Calculated properties

When Co3 W1 (space group No. 187) is calculated with DFT (PBEsol), the current-weighted MFP at 300 K is 3.6 nm and the current spin polarisation magnitude abs(P) is 0.0 %.
We ran DFT (r2SCAN) on La1 O3 Y1 (space group No. 73) (at 300 K) and found that its κL along a is 5.5 W/(m K), its lattice thermal conductivity along the b axis is 5.7 W/(m K) and its lattice thermal conductivity along the c axis is 6.3 W/(m K).
We ran DFT (r2SCAN) on B4 Hf1 Ti1 (space group No. 191) and found that its phonon energy ħω below which 50% of the resistivity ρ(77 K) arises is 21 meV.
When Mo1 O4 Sn1 (space group No. 109) (at 300 K) is calculated with DFT (r2SCAN), the phonon thermal conductivity is 27 W/(m K), the lattice thermal conductivity κ_pure of isotopically pure material is 28 W/(m K), the phonon thermal conductivity for a grain size of 100 nm is 14 W/(m K), the thermal diffusivity due to phonons is 10 mm²/s, the heat capacity at constant volume (Cv) is 2.67 MJ/(m³ K) and the anharmonic phonon linewidth as a percentage of phonon frequency (weighted by heat capacity) is 0.87.